First-principles data

We ran r²SCAN on a Zn atom (neighbours O at 1.93, 1.97 and 1.99 Å; H at 1.80 Å; nearest metal Zn at 2.98 Å; 1.8 Å from the defect) at an O vacancy holding two H (charge +1; as two H on metals; the missing O was bonded to 2 Ga and 1 Zn; nearest metals Ga at 2.0 Å, Zn at 2.0 Å, Ga at 2.4 Å, Zn at 3.1 Å and Ga at 3.2 Å) in amorphous gallium zinc oxide with an atomic Ga:Zn ratio of 1:1 (remark: a learned potential made the glass; the structure isn't a minimum in HSE06; the isotropic part lacks core polarization; this form is never the stable one in HSE06) and found that its a_iso(⁶⁷Zn) is 125 MHz, its principal value of A(⁶⁷Zn) with the smallest magnitude is 115 MHz, its ⁶⁷Zn hyperfine tensor eigenvalue of second-largest magnitude is 119 MHz and its ⁶⁷Zn hyperfine principal value (largest in magnitude) is 140 MHz.

When an O_i center in α-alumina (space group No. 167) (charge -2, atom: O with 4 Al at 1.86 to 1.94 Å and 3 O at 2.15 to 2.28 Å, part of the defect) is calculated with r²SCAN ΔSCF (remark: such values missed their lab check), the O 1s BE shift vs. pristine crystal is -2.05 eV, the initial-state O 1s binding-energy shift with respect to the pristine crystal is -2.06 eV and the final-state contribution to the O 1s core-level shift relative to the perfect crystal is 0.01 eV.